Simulation summary

[PBE] (11-20) trigonal Sn2GeSi surface in P3m1, trigonal, H-capped slab of thickness 6.4 Å: electron affinity = 3.46 eV
[PBEsol] (100) orthorhombic Ga3PAs2 surface in Pmn21, orthorhombic, 7.9 Å thin film: electron affinity = 4.11 eV
[PBE] (110) tetragonal CuInTe2 surface in I-42d, tetragonal, 4.5 Å thin film: electron affinity = 3.89 eV
[PBEsol] (100) orthorhombic In2Al3P5 surface in Imm2, orthorhombic, 4.0 Å thin film: electron affinity = 3.87 eV
[PBEsol] (11-20) rhombohedral LiAgCl2 surface in R3m, rhombohedral, 6.0 Å thin film: electron affinity = 3.57 eV
[RPBE+D3(BJ)] (110) CsCl-type CsI surface in Pm-3m, cubic, 15.9 Å thin film: electron affinity = 1.22 eV [experiment: CsI (Pm-3m): electron affinity = 0.1 eV]
[PBE+D3] (100) alpha-cristobalite SiO2 surface in P43212, tetragonal, 5.0 Å thin film: electron affinity = 2.18 eV [experiment: SiO2 (phase not stated): electron affinity = 0.9 eV]
[PBE] β-GaAlO3 in C2/m, (100) surface, 17.7 Å film: electron affinity = 3.84 eV